DFT results

HSE06 gives the (100) surface of Y2VAsO8 (I-4m2) (3.5 Å film) an ionisation energy of 8.23 eV.
PET-OMat-S (machine-learned potential) gives the point defect Br_S (site 3 of 5) in Zr2Sn3S5Se5 (P3m1, no. 156) (1 in 15) (remark: doubtful: it includes the strain energy of another functional's geometry) an energy of substitution of -0.10 eV.
PBEsol+DMFT gives Fe3GaAl2 (P4/mmm, no. 123) a largest local d moment surviving at long times in the paramagnet of 0.629 μ_B and a largest instantaneous d-shell moment m_inst of 1.764 μ_B.
r²SCAN+rVV10 predicts that the point defect Li_Pb in PbO (I4/m, no. 87) (1 in 12) has an energy of substitution of -0.27 eV.
HSE06 gives the (100) surface of PuCu2Si2 (I4/mmm) (5.9 Å film) (remark: not the ground state) a magnetization M of 1.10 Bohr magnetons per atom.
PET-OMat-S+D3(BJ) (machine-learned potential) predicts that WMo2S3Te3 (Cm, no. 8) has a bulk modulus K of 70 GPa.
vdW-DF2 predicts that a (10-10)-oriented Sc3Cu4Si2 surface (P-62m, no. 189) (16.4 Å film) has an average DOS within approximately ±0.2 eV of the Fermi level of 0.565 states/eV per atom.
SevenNet-l3i5 (machine-learned potential) predicts that the (100) surface of TaRh2Al (I4/mmm) (6.1 Å film) has a surface energy of 1.92 J/m^2.
r²SCAN+SOC predicts that a (001)-oriented Sc3SeS2 surface (Immm, no. 71) (5.6 Å film) has a work function Φ of 2.73 eV.
PBEsol gives the neutral point defect v_Pt in BaPtZn (P63/mmc, no. 194) (24-atom cell, from the pure elements) a defect formation enthalpy ΔH_f of 1.74 eV.
LDA predicts that a neutral Li interstitial in Sn2GeSi (P-6m2) (32-atom cell) has an average DOS within approximately ±0.4 eV of the Fermi level of 0.203 states/eV per atom.
r²SCAN predicts that a (110)-oriented Ni5Cu surface (P4/mmm, no. 123) (3.5 Å film) has a mean NN distance of 2.369 Å, a vertical distance between the film's topmost and bottommost nuclei of 1.743 Å and a minimum interatomic distance of 2.351 Å.
MACE-MPA-0 (machine-learned potential) predicts that ordered Cu2Zn0.5Hg0.5SnSe2Te2 (Amm2, no. 38) has a VRH shear modulus G of 16.16 GPa, a Hill Young's modulus E_H of 43.36 GPa, a highest Gamma-point phonon wavenumber of the calculated cell of 191.5 cm⁻¹, an excess enthalpy over a mechanical mixture of Fmm2 Cu2HgSnSe2Te2 and Fmm2 Cu2ZnSnSe2Te2 of 2.664 meV/atom, a Poisson's ratio (Hill) of 0.341 and a longitudinal sound speed in the polycrystalline material of 3.358 km s⁻¹.
SevenNet-l3i5 (machine-learned potential) gives the (111) surface of RhO2 (Pa-3) (8.3 Å film) a surface energy of 1.32 J/m^2.
r²SCAN+SOC predicts that a (001)-oriented Ag4Zn2Ga5 surface (C2/m, no. 12) (12.6 Å film) (remark: doubtful) has an average DOS within approximately ±0.2 eV of the Fermi level of 0.263 states/eV per atom.
LDA gives the neutral point defect v_In in ZrZnInAl (Pmmm, no. 47) (32-atom cell, from the pure elements) (remark: doubtful: it includes the strain energy of another functional's geometry) a defect formation enthalpy ΔH_f of 1.74 eV.
LDA predicts that Mg2Zn2Al (P4/mbm, no. 127) has a volume per atom of 17.7 Å^3/atom.
WC gives In3La2YGa3 (Amm2, no. 38) (remark: doubtful: it includes the strain energy of another functional's geometry) a formation energy from the elements of -0.57 eV atom⁻¹.
HSE06 gives Mo2SnS6 (P3m1) a calculated widest DOS gap near the Fermi level E_F of 0.601 eV and a calculated energy gap between occupied and unoccupied states of 0.601 eV.
MACE-MPA-0 (machine-learned potential) predicts that the neutral point defect v_Sc (next to 5 Cl and 1 Ni) in Sc7NiCl12 (R-3, no. 148) (40-atom cell, from the pure elements) has a defect formation enthalpy ΔH_f of 1.63 eV.
r²SCAN gives Ga4Al4N7As (Cm, no. 8) an average DOS within approximately ±0.4 eV of the Fermi level of 0.032 states/eV per atom.
HSE12s gives Ti2Ta3Si4 (P21/c, no. 14) a calculated band gap E_g of 0.00 eV.
r²SCAN gives LaPd5Ag2 (I4/mmm) a volume per atom of 17.3 Å^3/atom.
HSE06+D3 predicts that HfP2O6F2 (P-3m1, no. 164) has an orientationally averaged effective hole mass (harmonic average) of 2.121 mₑ.
HSE06+BSE gives ordered MgSi0.5Ge0.5O3 (C2/m, no. 12) a n(589 nm) with excitonic effects of 1.897.
r²SCAN gives P substituting for S (site 2 of 3) in MgS (P63mc) (1 in 24) an a of 4.002 Å, a c-axis length of 19.64 Å, a mean distance between the dopant and its 4 nearest neighbours of 2.530 Å and a per-atom volume change ΔV/V_0 of 0.527 %.
r²SCAN gives the point defect S_P in La4GePTe2 (P2/m, no. 10) (1 in 4) an average DOS within approximately ±0.4 eV of the Fermi level of 0.356 states/eV per atom.
HSE06 predicts that a (001)-oriented Mn2CuAs2O8 surface (P-1, no. 2) (12.3 Å film) has a magnetization M of 0.85 Bohr magnetons per atom.
HSE06 predicts that the point defect Si_Al (site 3 of 6) in GaAl3N3P (Cm, no. 8) (1 in 12) has a calculated widest DOS gap near the Fermi level E_F of 0.290 eV and a calculated energy gap between occupied and unoccupied states of 0.000 eV.
PET-OMat-S (machine-learned potential) predicts that a (10-11)-oriented Co2AgSn4 surface (R-3m, no. 166) (10.7 Å film) has a surface energy of 0.72 J/m^2.
LC-ωPBE predicts that a neutral F vacancy (5-fold site) in Rb2GeF6 (P63mc) (36-atom cell) (remark: doubtful) has a calculated widest DOS gap near the Fermi level E_F of 7.681 eV.
PBEsol gives the point defect Ta_V in VMo2CrN4 (P3m1, no. 156) (1 in 4) an a of 2.791 Å, a c-axis length of 10.86 Å, a mean distance between the dopant and its 6 nearest neighbours of 2.114 Å and a per-atom volume change ΔV/V_0 of 1.871 %.